First-principles data

the hydrolytic cleavage in water of the silicon–bromine bond on a halogen-etched silicon surface modeled as a SiH(SiH3)2–Br cluster (associative reaction in pure water with 3 more waters included explicitly) was studied in PBE0-D3(BJ)/SMD//B3LYP-D4 (remark: this method missed its lab check; rough, as its top isn't a saddle), where its Gibbs energy barrier at 25 °C (largest rise from the reactants or any minimum reached first) equals 23.3 kJ/mol and its log10 of the Eyring rate per bond in s⁻¹ (25 °C, in pure water) equals 8.7.
a free-standing (001) film of 6 cation layers cut from polar orthorhombic (Pca21) HfO2 (polar axis c, 1×2 cell, with 2 × (OH⁻ added on the positive face and H⁺ added on the negative face), doped with 1 Nb for Hf and 1 N for O per 52 Å² cell, dopants in the outermost cation layer at the polarization's positive face) was studied in PBEsol on r²SCAN+rVV10 geometries (remark: the same calculation in r2SCAN+rVV10 missed its lab check; includes a lasting rearrangement of the host), where its segregation energy from the film's middle (negative if favorable) equals -1.101 eV per Nb.